According to DFT-PBEsol, the (11-20) facet of CaLaPd4Ge2 (P-6m2, No. 187) (thickness t = 4.3 Å) has a density of states within about 0.2 eV of the Fermi level of 0.558 states/eV per atom. According to DFT-PBEsol, a sheet of Ga2TeS (remark: doubtful) has an electron affinity of 3.90 eV. According to DFT-PBEsol, a neutral O vacancy (6-fold site) in Ba3LaSn2O9 (P-3m1) (30-atom cell) has a density of states within about 0.4 eV of the Fermi level of 0.001 states/eV per atom. According to hybrid DFT (HSE06), the (11-20) facet of BaSrPdAl (R3m, No. 160) (thickness t = 11.0 Å) (remark: doubtful: it includes the strain energy of another functional's geometry) has a surface energy of 0.53 J/m². According to mBEEF, a slab cut parallel to the (110) plane of ZrO2 (approximately 7 Å thick, with S on the outermost O sites) has an ionization energy of 4.19 eV. According to HISS, the (11-20) surface of Sr2YSbO6 (R-3) (5.9 Å film) has a calculated band gap of 4.70 eV. At the HLE16 level, the Au(Pb) defect (site 4 of 4) in Pb7S5Se2 (C2/m, No. 12) (1 out of 21) shows a calculated widest gap near the Fermi level of 1.600 eV and a calculated gap between filled and empty levels of 0.000 eV. According to DFT (r2SCAN), the Se(O) defect in B1 ZnO (1 out of 27) has a lattice constant a of 4.315 Å, a mean distance from the doped site to its 6 nearest neighbours of 2.363 Å and a change in volume per atom of 3.368 %.